DFT results

| crystal | system | functional | remark | result |
|---|---|---|---|---|
| aqueous cleavage of the Si-O bond of SiH(SiH3)2-OH (a cluster model of silicon) by HF with H3O⁺ | explicit solvation by 3 extra waters, 1 molar etchant in preassociated form, associative channel | ωB97M-V/C-PCM//B3LYP-D4 | this method missed its lab check | activation free energy at 25 °C (largest rise from the reactants or any earlier minimum) 46.2 kJ mol⁻¹; log10 k (Eyring, per bond, k in s⁻¹, 25 °C, 1 M preassociated etchant) 4.7 |
| Si-N bond breaking by HF(aq) in a cluster model of polysilazane or H-rich silicon nitride (SiH2(NH2)-NHSiH3) | explicit solvation by 3 further H2O, 1 mol/L etchant, second pathway other than the lowest identified, proceeding associatively | r2SCAN-D4/SMD//B3LYP-D4 | this method missed its lab check; ωB97M-V's Si-N barriers are far below those from measured etch rates | activation free energy at 25 °C (largest rise from the reactants or any earlier minimum) 78.4 kJ mol⁻¹ |
| H3O⁺-mediated hydrolytic rupture of the Zr–N bond of the oxidized zirconium nitride surface model ZrF3-NHZr(OH)3 in aqueous acid | extra explicit H2O: 3, etchant: 1 mol/L, reaction type: hydrolysis | LC-ωPBE-D3(BJ)/SMD//B3LYP-D4 | this method missed its lab check; the metal has fewer neighbors than in many solids, so may react far more easily than its film; the metal may hold too few waters; ωB97M-V's barriers on metals are below measured ones; forms with a further bridge, which can be much lower, were left out | activation free energy at 25 °C (largest rise from the reactants or any earlier minimum) 60.7 kJ mol⁻¹; log10(k_Eyring/s⁻¹) per bond at 25 °C with 1 mol/L etchant 2.2 |
| silicon–oxygen bond rupture in a cluster model of P2O5–SiO2 glass, Si(OH)3-OPO(OH)2, on reaction with HF in aqueous media | associative alternative to the lowest reaction path identified, at 1 M etchant with 3 more explicit waters | DLPNO-CCSD(T)/CBS//B3LYP-D4 plus ωB97M-V/SMD solvation | this method missed its lab check | activation free energy at 25 °C (largest rise from the reactants or any earlier minimum) 45.1 kJ mol⁻¹ |
| Si–O bond cleavage in Si(NH2)(OH)2-OSiH3 (silicon oxynitride cluster model) via acid hydrolysis with H3O⁺ in water | associative alternative to the lowest reaction path identified, at 1 M etchant with 3 more explicit waters | r2SCAN-D4/SMD//B3LYP-D4 | this method missed its lab check | activation free energy at 25 °C (largest rise from the reactants or any earlier minimum) 37.3 kJ mol⁻¹ |
| the aqueous cleavage of the Si-H bond of SiH(SiH3)2-H (a cluster model of silicon) by OH⁻ | no further explicit waters, etchant at 1 mol/L, associative path | ωB97M-V/C-PCM//B3LYP-D4 | this method missed its lab check; with so few waters the separated reactants lie too high, so the etchant seems too reactive | activation free energy at 25 °C (largest rise from the reactants or any earlier minimum) 38.6 kJ mol⁻¹; log10(k_Eyring/s⁻¹) per bond at 25 °C with 1 mol/L etchant 6.0 |
| the aqueous cleavage of the Ge-Ge bond of Ge(GeH3)(OH)2-GeH3 (a cluster model of germanium) by HCl | 3 further explicit waters, etchant at 1 mol/L, its parts already together, direct path with no adduct | LC-ωPBE-D3(BJ)/SMD//B3LYP-D4 | this method missed its lab check; ωB97M-V's barriers for Ge and SiGe are far above those from measured etch rates | Δ‡G at 25 °C (greatest increase from the reactants or any preceding local minimum, counting those off the path) 141.3 kJ mol⁻¹; log10 k (Eyring, per bond, k in s⁻¹, 25 °C, 1 M preassociated etchant) -12.0 |
| oxidation of Si(SiH3)(SnH3)(OH)-H (a cluster analogue of SiGeSn) at its Si-H bond by ethaneperoxoic acid in aqueous media | microsolvated by 3 additional H2O, c(etchant) = 1 mol/L, oxidation in multiple steps | ωB97M-V/C-PCM//B3LYP-D4 | this method missed its lab check | activation free energy at 25 °C (largest rise from the reactants or any earlier minimum) 120.5 kJ mol⁻¹; log10(k_Eyring/s⁻¹) per bond at 25 °C with 1 mol/L etchant -8.3 |
| aqueous cleavage of the Si-F bond of Si(SiH3)3-F (a cluster model of silicon after a halogen's etch) by water (helped by NH4⁺) | associative alternative to the lowest reaction path identified, at 1 M etchant with 3 more explicit waters | ωB97M-V/SMD//B3LYP-D4 | this method missed its lab check | activation free energy at 25 °C (largest rise from the reactants or any earlier minimum) 82.8 kJ mol⁻¹ |
| Si–O bond hydrolysis of Si(CH3)3-OCH2CH3 in water | neat H₂O, direct path not via an adduct, 3 added explicit H₂O | DLPNO-CCSD(T)/CBS//B3LYP-D4 plus ωB97M-V/SMD solvation | this method missed its lab check | activation free energy at 25 °C (largest rise from the reactants or any earlier minimum) 160.0 kJ mol⁻¹; log10 k (Eyring, per bond, k in s⁻¹, 25 °C, pure water) -15.2 |
| aqueous cleavage of the Ge-Ge bond of GeH2(GeH3)-GeH3 (a cluster model of germanium) by HF with H3O⁺ | 3 further explicit waters, etchant at 1 mol/L, its parts already together, an alternative to the lowest path found, dissociative path | LC-ωPBE-D3(BJ)/SMD//B3LYP-D4 | this method missed its lab check; rough, as a constrained structure stands in for a saddle; ωB97M-V's barriers for Ge and SiGe are far above those from measured etch rates | activation free energy at 25 °C (largest rise from the reactants or any earlier minimum) 182.5 kJ mol⁻¹ |
| aqueous wet-etch step in which HF breaks the Ge-H bond of Ge(GeH3)2(OH)-H (a cluster model for germanium) | associative alternative to the lowest reaction path identified, at 1 M etchant with 3 more explicit waters | ωB97M-V/C-PCM//B3LYP-D4 | this method missed its lab check; ωB97M-V's barriers for Ge and SiGe are far above those from measured etch rates | activation free energy at 25 °C (largest rise from the reactants or any earlier minimum) 136.4 kJ mol⁻¹ |
| aqueous cleavage of the Zn-O bond of Zn(OH)(H2O)2-OGa(OH)2(H2O) (a cluster model of an oxide of In, Ga, Zn or Sn, such as IGZO or ITO) by H2O2 (keeping its O-O bond) | 1 M etchant, 3 more waters treated explicitly, bond from the metal to the incoming group forms first | LC-ωPBE-D3(BJ)/SMD//B3LYP-D4 | this method missed its lab check; the metal has fewer neighbors than in many solids, so may react far more easily than its film; the metal may hold too few waters; ωB97M-V's barriers on metals are below measured ones; forms with a further bridge, which can be much lower, were left out | activation free energy at 25 °C (largest rise from the reactants or any earlier minimum) 17.4 kJ mol⁻¹; log10(k_Eyring/s⁻¹) per bond at 25 °C with 1 mol/L etchant 9.8 |
| the aqueous cleavage of the Ge-Ge bond of GeH2(GeH3)-GeH3 (a cluster model of germanium) by F⁻ with NH4⁺ | 3 further explicit waters, etchant at 1 mol/L, its parts already together, direct path with no adduct | ωB97M-V/SMD//B3LYP-D4 | this method missed its lab check; ωB97M-V's barriers for Ge and SiGe are far above those from measured etch rates | activation free energy at 25 °C (largest rise from the reactants or any earlier minimum) 154.2 kJ mol⁻¹; log10 k (Eyring, per bond, k in s⁻¹, 25 °C, 1 M preassociated etchant) -14.2 |
| the aqueous cleavage of the Si-Ge bond of Si(GeH3)(OH)2-GeH3 (a cluster model of SiGe) by F⁻ with NH4⁺ | 3 further explicit waters, etchant at 1 mol/L, its parts already together, associative path | PBE0-D3(BJ)/SMD//B3LYP-D4 | this method missed its lab check; ωB97M-V's barriers for Ge and SiGe are far above those from measured etch rates | activation free energy at 25 °C (largest rise from the reactants or any earlier minimum) 42.2 kJ mol⁻¹; log10 k (Eyring, per bond, k in s⁻¹, 25 °C, 1 M preassociated etchant) 5.4 |
| the aqueous cleavage of the Si-N bond of Si(NH2)3-NHSiF3 (a cluster model of silicon nitride) by HF2⁻ | 3 further explicit waters, etchant at 1 mol/L, associative path | r2SCAN-D4/SMD//B3LYP-D4 | this method missed its lab check; probably overstates the barrier, as another protonated group would leave first; ωB97M-V's Si-N barriers are far below those from measured etch rates | activation free energy at 25 °C (largest rise from the reactants or any earlier minimum) 74.2 kJ mol⁻¹; log10(k_Eyring/s⁻¹) per bond at 25 °C with 1 mol/L etchant -0.2 |